- interfacial C in the Ir(111)/N-TiN(111) coincidence interface (N-terminated TiN), solute in place of Ir, 0.7 Å away from the interface plane, areal density one solute per 1.02 nm², 16:13 cell matching, rotation angle 13.9°, TiN in-plane strains of 0.8% and 0.8%: r2SCAN (remark: not checked against measurements; an idealized interface, with no sites tried inside the TiN; the solute relaxes over 1 Å off that site) solute trapping energy relative to an interstitial site in bulk Ir, negative if trapped -2.02 eV